compound & case & method & remark & result \\
\hline
unsupported 6-cation-layer (100) slab cleaved from ferroelectric o-Hf$_{0.5}$Zr$_{0.5}$O$_2$ (Pca21) & pristine surfaces, applied biaxial strain +1.5%, c-axis polarization, Hf and Zr occupying alternate cation planes & HSE06 on r2SCAN+rVV10 geometries & this method missed its lab check; it may have no barrier to the lower form; only metastable; the k-mesh can miss a band edge & ionisation energy (from the bulk band edge, polarization's positive face) 8.44 eV; ionisation energy (from the bulk band edge, polarization's negative face) 8.61 eV \\
unsupported 8-cation-layer (011) slab cleaved from ferroelectric o-HfO$_2$ (Pca21) & P ∥ c, F⁻(ads) on the P+ face and substitutional F_O on the P− face, 1 of each per 37 Å² cell & HSE06 on r2SCAN+rVV10 geometries & not checked against measurements; the k-mesh can miss a band edge & ionisation energy (polarization's positive face) 8.99 eV; ionisation energy (polarization's negative face) 6.75 eV; electron affinity (polarization's positive face) 3.78 eV; electron affinity (polarization's negative face) 1.55 eV; theoretical band gap (counting any surface states) 5.20 eV \\
substrate-free ZrO$_2$ film 6 cation layers thick, cut parallel to the (001) plane of the tetragonal P42/nmc crystal & 1 oxygen per 26 Å² of each face exchanged for 2 chlorine apiece, indices for lattice parameters 3.6, 3.6 and 5.2 Å & HSE06 on r2SCAN+rVV10 geometries & this method missed its lab check; it may have no barrier to the lower form; only metastable; the k-mesh can miss a band edge & ionisation energy (from the bulk band edge, mean of both faces) 10.18 eV \\